Task: estimate the DFT-PBEsol result for V3N2 [R-3c].
Answer: intrinsic resistivity at 300 K 46.1 micro-ohm cm

Task: estimate the DFT-r2SCAN result for monoclinic Ta₂VGeSi₅ [C2, No. 5].
Answer: intrinsic resistivity at 300 K 39.1 micro-ohm cm

Task: estimate the DFT-r2SCAN result for orthorhombic Nb-Mo compound Nb₃Mo₅ [Amm2, No. 38].
Answer: intrinsic resistivity at 300 K 5.3 micro-ohm cm

Task: estimate the DFT-r2SCAN result for LaMgPd2Zn [I-4m2].
Answer: intrinsic resistivity at 300 K 17.5 micro-ohm cm

Task: estimate the DFT-PBEsol result for tetragonal Ir-Ni-Cu compound IrNiCu₂ [P4mm, No. 99].
Answer: intrinsic resistivity at 300 K 15.5 micro-ohm cm

Task: estimate the DFT-r2SCAN result for Y5Zn [P4/mmm].
Answer: intrinsic resistivity at 300 K 100.8 micro-ohm cm

Q: What does DFT-r2SCAN give for TaNbMo2C2 [P3m1]?
A: The intrinsic resistivity at 300 K is 14.0 micro-ohm cm.

Q: What does DFT-PBEsol give for Nb3Ti2Mo4 [P-3m1]?
A: The intrinsic resistivity at 300 K is 26.3 micro-ohm cm.

Q: What does DFT-r2SCAN give for tetragonal Zr-In-Zn compound Zr₃In₂Zn [P4/mmm, No. 123]?
A: The intrinsic resistivity at 300 K is 31.3 micro-ohm cm.

Task: estimate the DFT-PBEsol result for trigonal calcium lanthanum selenide CaLa₂Se₃ [P-3m1, No. 164] (lattice parameters set to BaLa₂Se₃ values).
Answer: intrinsic resistivity at 300 K 53.3 micro-ohm cm

Q: What does DFT-r2SCAN give for fcc Pd?
A: The intrinsic resistivity at 300 K is 9.7 micro-ohm cm.
Experimentally, it has a resistivity of 10.54 μΩ cm (293 K).

Task: estimate the DFT-PBEsol result for orthorhombic Mo-Cu-Ni compound MoCuNi₂ [Pmm2, No. 25].
Answer: intrinsic resistivity at 300 K 30.7 micro-ohm cm

Task: estimate the DFT-r2SCAN result for ZrNiAuAl [P-6m2].
Answer: intrinsic resistivity at 300 K 39.1 micro-ohm cm

Q: What does DFT-r2SCAN give for SrAu2MgSn [I-4m2] (on the lattice of SrAu2ZnSn)?
A: The intrinsic resistivity at 300 K is 22.7 micro-ohm cm.

Task: estimate the DFT-PBEsol result for ZrNbSi2 [P21/m].
Answer: intrinsic resistivity at 300 K 33.0 micro-ohm cm

Task: estimate the DFT-r2SCAN result for hexagonal ruthenium boride Ru₂B₃ [P6₃/mmc, No. 194].
Answer: intrinsic resistivity at 300 K 5.2 micro-ohm cm

Task: estimate the DFT-r2SCAN result for HfZr3CN2 [Imm2] (on the lattice of HfNb3CN2).
Answer: intrinsic resistivity at 300 K 46.0 micro-ohm cm

Q: What does DFT-PBEsol give for tetragonal Sc-Mo-Al compound Sc₄MoAl₃ [I4/mmm, No. 139]?
A: The intrinsic resistivity at 300 K is 33.7 micro-ohm cm.

Q: What does DFT-PBEsol give for TiMo2Ru [I4/mmm] (on the lattice of TiTa2Ru)?
A: The intrinsic resistivity at 300 K is 35.3 micro-ohm cm.

Task: estimate the DFT-r2SCAN result for ScHfN2 [R-3m].
Answer: intrinsic resistivity at 300 K 10.9 micro-ohm cm

Q: What does DFT-r2SCAN give for monoclinic Ag-Al compound AgAl₅ [C2/m, No. 12]?
A: The intrinsic resistivity at 300 K is 6.3 micro-ohm cm.

Task: estimate the DFT-r2SCAN result for orthorhombic Ag-Cu-Sn compound Ag₂CuSn [Imm2, No. 44].
Answer: intrinsic resistivity at 300 K 10.5 micro-ohm cm

Task: estimate the DFT-PBEsol result for tetragonal vanadium nickel silicide VNi₂Si₂ [P4/mbm, No. 127].
Answer: intrinsic resistivity at 300 K 41.5 micro-ohm cm

Q: What does DFT-r2SCAN give for cubic Pt-Cu compound Pt₇Cu [Fm-3m, No. 225]?
A: The intrinsic resistivity at 300 K is 10.0 micro-ohm cm.

Task: estimate the DFT-PBEsol result for monoclinic hafnium titanium carbide HfTi₃C₂ [Pm, No. 6].
Answer: intrinsic resistivity at 300 K 29.9 micro-ohm cm

Q: What does DFT-r2SCAN give for rhombohedral Ag-Cu-Al compound AgCuAl₄ [R-3m, No. 166]?
A: The intrinsic resistivity at 300 K is 6.1 micro-ohm cm.

Q: What does DFT-PBEsol give for tetragonal calcium platinum phosphide CaPtP [I4₁md, No. 109]?
A: The intrinsic resistivity at 300 K is 31.6 micro-ohm cm.

Q: What does DFT-r2SCAN give for orthorhombic V-Nb-Mo compound V₆NbMo [Amm2, No. 38]?
A: The intrinsic resistivity at 300 K is 43.4 micro-ohm cm.

Task: estimate the DFT-PBEsol result for rhombohedral Ca-Mg-Ga compound Ca₂MgGa₃ [R-3m, No. 166] (lattice parameters set to Ca₂MgAl₃ values).
Answer: intrinsic resistivity at 300 K 17.4 micro-ohm cm

Task: estimate the DFT-r2SCAN result for orthorhombic titanium oxide Ti₃O [Cmmm, No. 65].
Answer: intrinsic resistivity at 300 K 24.2 micro-ohm cm

Q: What does DFT-PBEsol give for hexagonal hafnium zirconium vanadium nitride Hf₃ZrV₂N₆ [P-6m2, No. 187]?
A: The intrinsic resistivity at 300 K is 76.5 micro-ohm cm.

Q: What does DFT-r2SCAN give for tetragonal Ca-Cd-Y-Zn compound CaCdYZn [P4mm, No. 99]?
A: The intrinsic resistivity at 300 K is 28.1 micro-ohm cm.